DFT results

low-density non-crystalline InGaZnO₄ (mass density 5.53 g/cm³), defects: none by LAK on r²SCAN geometries (remark: such values missed their lab check; a learned potential made the glass) → average magnitude of the ¹⁷O quadrupole coupling constant C_Q (mean of 8 melt-quenched structures) 3.60 MHz, site-averaged absolute NQCC (C_Q) of O-17, minimum among 8 quenched structures 3.46 MHz, largest site-averaged ¹⁷O C_Q magnitude among 8 quenched models 3.72 MHz, scatter (1σ) of the mean size of the quadrupole coupling C_Q of ¹⁷O (over 8 quenched samples) 0.11 MHz, mean size of the quadrupole coupling C_Q of ⁶⁷Zn (mean over 8 quenched samples) 24.0 MHz, mean size of the quadrupole coupling C_Q of ⁶⁷Zn (lowest of 8 quenched samples) 21.7 MHz
amorphous In-Ga-Zn-O (In:Ga:Zn = 3:1:2), 96 O atoms, defect-free quenched configuration #2 by r²SCAN with semicore states (remark: such values missed their lab check; a learned potential made the glass) → overall mean magnitude of the ¹⁷O NMR quadrupolar coupling C_Q 3.21 MHz, mean absolute ¹⁷O quadrupolar coupling constant C_Q over the 32 sites coordinated by 3 metal atoms 4.53 MHz, mean absolute ¹⁷O quadrupolar coupling constant C_Q over the 64 sites coordinated by 4 metal atoms 2.55 MHz